Hf2As in Pnnm by r2SCAN meta-GGA → mean Bader basin volume (Hf) 17.6 Å³, mean Bader basin volume (As) 23.5 Å³
C14H8N2S2 in P21/c by r2SCAN+rVV10 → mean Bader basin volume (C) 10.3 Å³, mean Bader basin volume (H) 6.5 Å³, mean Bader basin volume (N) 15.9 Å³, mean Bader basin volume (S) 23.8 Å³
YZr2Co3 intermetallic in P4/mmm by r2SCAN meta-GGA → mean Bader basin volume (Y) 15.6 Å³, mean Bader basin volume (Zr) 14.4 Å³, mean Bader basin volume (Co) 20.0 Å³
ScNi6Si4 (scandium nickel silicide) in P-6m2 by r2SCAN meta-GGA → mean Bader basin volume (Sc) 10.5 Å³, mean Bader basin volume (Ni) 12.2 Å³, mean Bader basin volume (Si) 12.2 Å³
Ba2Pd2Ag intermetallic in C2/c by r2SCAN meta-GGA → mean Bader basin volume (Ba) 27.2 Å³, mean Bader basin volume (Pd) 26.2 Å³, mean Bader basin volume (Ag) 27.1 Å³
Y2HgO4 (yttrium mercury oxide) in C2/m by r2SCAN meta-GGA → mean Bader basin volume (Y) 12.5 Å³, mean Bader basin volume (Hg) 22.2 Å³, mean Bader basin volume (O) 14.2 Å³
PaCrAl intermetallic in C2/m by r2SCAN meta-GGA → mean Bader basin volume (Pa) 23.3 Å³, mean Bader basin volume (Cr) 16.2 Å³, mean Bader basin volume (Al) 16.3 Å³
SbOF3 in P42/mnm by r2SCAN+rVV10 → mean Bader basin volume (Sb) 8.6 Å³, mean Bader basin volume (O) 13.9 Å³, mean Bader basin volume (F) 14.2 Å³